Computed values

Compound & System & Theory & Remark & Mean energy of the Bi s level in the conduction band (above the valence band edge) [eV] & Bottom of the Bi s level in the conduction band (above the valence band edge) [eV] & Top of the Bi s level in the conduction band (above the valence band edge) [eV] & Filling of the Bi s level in the conduction band [%] & Share on Bi of the Bi s level in the conduction band [%] \\
\hline
4H polytype of SiC (P6₃mc) with bismuth substituted for 6.25% of its silicon atoms (3.0×10²¹ dopants per cm³) & charge-neutral periodic doping, quasicubic site bonded to 4 carbon atoms, cell fixed to the undoped r2SCAN lattice, dopant site symmetry 3m, no spin-orbit interaction & LAK on r2SCAN geometries & not checked against measurements; another form is close in energy, and other methods may prefer it; its carriers are neither clearly free nor bound & 3.25 & 2.01 & 3.71 & 37 & 34 \\